Simulation summary

r2SCAN meta-GGA predicts that the sodium silver cadmium fluoride NaAgCdF4 (Imma) has a field gradient Vzz (Cd) of -6.68 ×10²¹ V/m² and a field gradient's asymmetry (Cd) of 0.99.
r2SCAN meta-GGA predicts that CaGe2O5 (P-1) has a field gradient Vzz (Ca) of 4.91 ×10²¹ V/m², a field gradient's asymmetry (Ca) of 0.46, a quadrupole coupling size (Ca) of 4.85 MHz and a highest NQR line (Ca) of 1.02 MHz.